formula  symmetry  case  method  remark  result
hexagonal strontium palladium phosphide (SrPdP)  No. 194  sulfur atom occupying a phosphorus lattice site (S_P), 1 in 8  optB88-vdW  doubtful: it includes the strain energy of another functional's geometry  ΔE_sub -1.10 eV
monoclinic MgCu2SiSe3Te  No. 8  -  PBEsol+U  -  electron band mass 0.14 mₑ
cubic Ba-Sr-Pd compound BaSr3Pd  No. 221  cesium atom occupying a barium lattice site (Cs_Ba), 1 in 8  HISS  -  DOS near EF (about ±0.4 eV) 0.739 states/eV per atom
hexagonal Ru-Rh compound Ru4Rh3  No. 176  (0001) surface, 10.7 Å film  r2SCAN  -  computed energy band gap 0.00 eV
A15 Ti3Ir  -  -  r2SCAN  -  DOS near EF (about ±0.4 eV) 1.236 states/eV per atom
tetragonal Sr-Ni-Ga compound SrNi2Ga2  No. 139  -  r2SCAN+rVV10  -  average volume per atom 17.9 Å3/atom
tetragonal niobium silicide (Nb3Si2)  No. 127  -  optB88-vdW  doubtful: it includes the strain energy of another functional's geometry  heat of formation -0.53 eV per atom
trigonal ordered Cs1.5Rb0.5KSb  No. 156  barium atom occupying a potassium lattice site (Ba_K) (site 1 of 2), 1 in 8  LDA  doubtful: it includes the strain energy of another functional's geometry  ΔE_sub -0.08 eV